Computed values

YLaSrF8 (C2) by HSE06 (remark: doubtful: it includes the strain energy of another functional's geometry) => formation energy referenced to the C2/m phases of SrY2F8 and SrLa2F8 9.356 meV atom⁻¹